DFT results

crystal & symmetry & system & functional & remark & result & observed \\
\hline
La$_{3}$PdZn & - & (110) thin film, roughly 10 angstroms thick, using the ordered phase's crystallographic axes, outermost lanthanum atoms replaced by cerium & DFT-PBEsol & - & average nearest-neighbour interatomic distance 2.806 Å; distance between the outermost atomic planes 7.910 Å; shortest interatomic distance between a substituted site and the remainder of the film 2.785 Å & - \\
BaCuCrTeS$_{2}$ & No. 11 & - & DFT-r2SCAN & doubtful & effective mass of electrons 0.64 m_e & - \\
MnAlB & C2/m & (010) surface, 4.4 Å film & r2SCAN+rVV10 & - & DOS near E$_{F}$ (about ±0.2 eV) 0.393 states/eV per atom; spin polarisation near the Fermi level -6.13 %; highest spin moment of any atom 2.761 μB & - \\
Nb$_{4}$AgSnC$_{2}$ & No. 187 & - & HISS & - & DOS near E$_{F}$ (about ±0.2 eV) 0.444 states/eV per atom & - \\
Mn$_{3}$Ir$_{2}$Pt$_{10}$Ga & No. 25 & well-separated dopants & r2SCAN+rVV10 & doubtful: it includes the strain energy of another functional's geometry & E(pair) − E(isolated defects) 0.120 eV & - \\
VSnPtSe$_{6}$ & No. 8 & - & HSE06+D3(BJ) & - & magnetic moment per atom 0.16 Bohr magnetons per atom & - \\
MgCu5 & F-43m & Pb substituting for Mg, 1 in 4 & DFT-HSE06 & - & DOS near E$_{F}$ (about ±0.4 eV) 0.257 states/eV per atom & - \\
PdCuZn$_{2}$ & No. 123 & neutral Cu$_{Zn}$, supercell size: 32 atoms & DFT-r2SCAN & - & average outward relaxation of the first-neighbor shell around the defect -0.017 Å; maximum host-atom displacement 0.051 Å & - \\
Ni2B & Pnma & - & DFT-r2SCAN & - & ΔE$_{f}$ -0.26 eV/atom & Ni2B (tetragonal, I4/mcm): formation enthalpy -63.8 kJ/mol (298 K) \\
La$_{2}$Pd$_{2}$O$_{5}$ & No. 84 & Ag$_{Pd}$, substituted fraction x = 1/8 & PET-OMat-S (machine-learned potential) & - & substitution energy E$_{sub}$ 1.10 eV & - \\
Rb$_{2}$FeSe$_{2}$O$_{6}$ & No. 166 & neutral Fe$_{Se}$, supercell size: 44 atoms & vdW-DF-cx & doubtful: the moment doesn't fit the electron count, so bands are partly filled on this k-mesh & total magnetization of the cell 21.89 μB; highest spin moment of any atom 3.833 μB & - \\
AuAg$_{4}$In$_{7}$ & No. 38 & neutral V$_{Ag}$, supercell size: 24 atoms & rev-vdW-DF2 & - & DOS near E$_{F}$ (about ±0.4 eV) 0.393 states/eV per atom & - \\
Fe2P & Pnma & (100) surface, 11.0 Å film & rMS-RPBEl & doubtful: it includes the strain energy of another functional's geometry & specific surface energy 1.86 J m-2 & - \\
TaSnSe2 & P-6m2 & (11-20) surface, 8.5 Å film & DFT-r2SCAN & - & DOS near E$_{F}$ (about ±0.2 eV) 0.338 states/eV per atom & - \\
ZrIrPtZn (100) & No. 119 & slab thickness = 6.1 Å & BLYP & - & WF 3.42 eV & - \\
AgCu2Al4 & R-3m & neutral Ag vacancy, 28-atom cell & DFT-HSE06 & - & DOS near E$_{F}$ (about ±0.4 eV) 0.236 states/eV per atom & - \\